vapor-phase ligand metathesis of WCl6 with AlH(CH3)2 giving WHCl5 and Al(CH3)2Cl by PW6B95-D3(BJ)//ωB97X-D3(BJ) (remark: not checked against measurements) -> activation enthalpy at 298 K (from separated reactants, singlet path) 9.3 kJ/mol
β-Si3N4(0001) with F and NH coverages of 6.0 and 6.0 nm⁻², etch step (*N)2SiF2 + HF(g) → (*N)SiF3 + *NH (HF breaking the Si-N back bond; once the site has reacted with 1 HF; the site also has a dative bond to *NH2), 1.50 nm² cell by r²SCAN+rVV10 (remark: other bonds change too) -> zero-point correction to the reaction energy (from the separated reactants to the product) 0.09 eV
gas-phase dissociation SiHMe⁺ → SiH⁺ + CH3 by ωB97M-V//ωB97X-D3(BJ) (remark: not checked against measurements) -> dissociation energy at 0 K 2.62 eV
an isolated pair of neutral P and Cd atoms, lowest electronic state found, classical scattering by the repulsive part of the potential, by centre-of-mass energy by scalar-relativistic PBE0 (remark: not checked against measurements) -> momentum-transfer cross section (at 100 eV) 3.82 Å², momentum-transfer cross section (at 300 eV) 2.35 Å², momentum-transfer cross section (at 1000 eV) 1.23 Å², momentum-transfer cross section (at 3000 eV) 0.591 Å²
ditantalum silicide (I4/mcm), off-center N on Si's site by LAK + defect scattering theory (remark: not checked against measurements; spin-orbit coupling would change it) -> residual resistivity in the dilute limit (averaged over directions) 34.5 μΩ cm per at.%
Y3Au2 (P4/mbm), r2SCAN structure by r²SCAN + SOC + Boltzmann transport with a constant mean free path (remark: the same calculation in r2SCAN missed its lab check) -> apparent carrier density from the size of the mean Hall coefficient at 295 K 0.729 ×10²² cm⁻³, Hall mobility at 295 K per nm of mean free path 2.34 cm²/(V s)
gas-phase reaction C6H5NH2 + cyclo[NHSiH2NHSiH2] → C6H5NHSiH2NHSiH2NH2, second reactant: a molecular model of a silazane ring of two Si; surface modeled: silicon nitride by transition-state theory with Eckart tunneling on ωB97M-V//ωB97X-D3(BJ) (remark: not checked against measurements; a structure keeps a stray imaginary mode) -> log10 of the rate constant in cm³ molecule⁻¹ s⁻¹ (100 °C, high-pressure limit) -24.6, log10 of the rate constant in cm³ molecule⁻¹ s⁻¹ (200 °C, high-pressure limit) -22.7, log10 of the rate constant in cm³ molecule⁻¹ s⁻¹ (300 °C, high-pressure limit) -21.5, log10 of the rate constant in cm³ molecule⁻¹ s⁻¹ (400 °C, high-pressure limit) -20.6
gaseous Mo(C4H6)(CO)4, name: (butadiene)tetracarbonylmolybdenum by ωB97M-V without VV10//ωB97X-D3(BJ) (remark: not checked against measurements) -> mean static electronic polarizability 22.7 Å³